Computed values

V_O + Cl near the interface of a-HfO₂ on a-SiO₂, 1.2 Å into the amorphous HfO2 from interface 1
functional: HISS
remark: one site in one model; the glass itself may hold the carrier; includes a wider rearrangement of the stack; the same calculation in HSE06 missed its lab check
Et − Ev (+1/-1), a-HfO₂: 5.51 eV